Calculated properties

| Compound | Space group | Case | Method | Remark | Uniaxial tensile stress (negative in compression) [GPa] |
|---|---|---|---|---|---|
| hafnium germanate (HfGeO₄) | I4₁/a | +2.4% uniaxial strain along [100], other dimensions held | PBEsol | - | 9.668 |
| Ba₂LaTaO₆ | R-3 | +1.6% uniaxial strain along [1-100] | r2SCAN-L | doubtful: the cells may differ in a second way, such as a distortion that only some of them made, so their differences needn't come from the stated change | 1.772 |
| CaSn₂ | P-3m1 | +4.5% uniaxial strain along [11-20], other dimensions held | HISS | - | 3.151 |
| Cs2Cd2SPo2 | C2/m | +3% uniaxial strain along [001], other dimensions held | LDA | - | 0.715 |
| VS2 | R3m | -3.6% uniaxial strain along [1-100] | LDA | doubtful | -6.988 |
| Ge3N4 | P31c | +2.4% uniaxial strain along [11-20] | r2SCAN | - | 6.172 |
| AcZn2VN4 | I-42m | -1% uniaxial strain along [001] | MACE-MPA-0+D3(BJ) (machine-learned potential) | - | -1.022 |
| SrHgSi | P6₃/mmc | +0.8% uniaxial strain along [0001] | r2SCAN | doubtful: the k-mesh, or the interpolation on it, may be too coarse | 0.508 |
| mercury telluride (HgTe) | F-43m | -0.5% uniaxial strain along [110] | B3PW91 | - | -0.106 |